First-principles data

At the r²SCAN level, Zr5Sn3O(10-12) surface (space group P63/mcm, hexagonal) shows an E_surf of 1.42 J/m2.